First-principles data

Calculations on orthorhombic Sr₂CaAs₄ (Fdd2, #43) (start: r²SCAN) with GW (G0W0@r²SCAN) yield a computed band gap of 1.31 eV. Calculations on tetragonal NdHg₅As₂ (P4/nmm, #129) (without spin polarization) with r2SCAN (remark: 4f levels left out) yield a computed band gap of 0.00 eV. With r2SCAN, we obtain for tetragonal CeNi₂Ge₂ (I4/mmm, #139) a computed band gap of 0.00 eV. In the lab, it shows a band gap of 0 eV (a metal, no gap). Calculations on cubic RbTlSe (F4̄3m, #216) with r²SCAN+rVV10 yield a computed band gap of 1.36 eV.